Calculated properties

crystal & space group & theory & magnetic moment per atom [μB/atom] \\
\hline
orthorhombic scandium gallium germanide (Sc2GaGe) & Amm2 & r2SCAN & 0.00 \\